Computed values

V₂O₅ (Pnma, orthorhombic) was studied in r2SCAN+rVV10, where its formation enthalpy equals -2.45 eV atom⁻¹. Experimentally, V2O5 (Pmmn) has a formation enthalpy of -373 kcal/mol (298 K).
Within r2SCAN+U, Ni(VO)2(PO4)2 (P21/c) is found to have a formation enthalpy of -2.37 eV atom⁻¹.
Within r2SCAN+rVV10, BiMnSe2I (C2/m) is found to have a formation enthalpy of -0.66 eV atom⁻¹.
WSiO₅ (C2/c, monoclinic) was studied in r²SCAN, where its formation enthalpy equals -2.55 eV atom⁻¹.
Within r2SCAN+rVV10, SbS (P-3m1) is found to have a formation enthalpy of -0.19 eV atom⁻¹.
Within r²SCAN, Li₄MoO₅ (P1̄, triclinic) is found to have a formation enthalpy of -2.29 eV atom⁻¹.
Within r²SCAN, Ba4InTaO8 (Cmmm) is found to have a formation enthalpy of -2.95 eV atom⁻¹.
Within r²SCAN, Ba3AlHO4 (Pnma) is found to have a formation enthalpy of -2.71 eV atom⁻¹.
BiNiTeO₆ (P3̄1c, trigonal) was studied in r2SCAN+U, where its formation enthalpy equals -1.23 eV atom⁻¹.
Within r²SCAN, Ta3B4 (Immm) is found to have a formation enthalpy of -0.83 eV atom⁻¹.
RbBO₂ (R3̄c, rhombohedral) was studied in r²SCAN, where its formation enthalpy equals -2.44 eV atom⁻¹. In experiments on it, the formation enthalpy is -971 kJ/mol (298 K).
Within r²SCAN, YAlTiO₅ (Pbam, orthorhombic) is found to have a formation enthalpy of -3.56 eV atom⁻¹.
Within r2SCAN+U, perovskite NaCoF₃ is found to have a formation enthalpy of -2.63 eV atom⁻¹.
BaRh₂(P₂O₇)₂ (P1̄, triclinic) was studied in r²SCAN, where its formation enthalpy equals -2.17 eV atom⁻¹.
Within r2SCAN+rVV10, olivine-type Ca₂SnS₄ is found to have a formation enthalpy of -1.62 eV atom⁻¹.
Within r2SCAN+rVV10, KMgAs (P4/nmm, tetragonal) is found to have a formation enthalpy of -0.85 eV atom⁻¹.